First-principles data

compound; space group; system; method; remark; effective activation energy of Mo vacancy diffusion along the c axis at 300 °C (formation + migration) [eV]; effective activation energy for diffusion along c via the Mo antisite-vacancy pair at 300 °C (formation + migration) [eV]; effective activation energy for diffusion along c via the Si antisite-vacancy pair at 300 °C (formation + migration) [eV]; Q_eff for c-axis diffusion via divacancies at 300 °C, E_f + E_m [eV]; apparent activation energy for diffusion parallel to c by the Mo interstitial mechanism at 300 °C, formation and migration energies combined [eV]; apparent activation energy for diffusion parallel to c by the Si interstitial mechanism at 300 °C, formation and migration energies combined [eV]
molybdenum disilicide; I4/mmm, tetragonal; Si-rich by 0.2 at.%; RPBE + dilute-defect thermodynamics; "the same calculation in r2SCAN missed its lab check on diffusion in compounds; a lower path may exist; may not be converged with the cell's size"; 6.94; 12.29; 6.11; 7.10; 12.67; 6.23